Computed values

Calculations on Sb at the Si position in Ba2SiS4 (barium thiosilicate) (Ama2) (substitution level 1/4) with MGGAC yield a calculated maximum bandgap in the neighbourhood of the Fermi energy of 1.474 eV and a calculated energy gap between occupied and unoccupied states of 0.831 eV. Calculations on Br at the O position (next to 1 Ge) in Bi2 Ge3 O9 (P6_3/m) (substitution level 1/18) with HISS (remark: doubtful) yield a calculated maximum bandgap in the neighbourhood of the Fermi energy of 2.284 eV.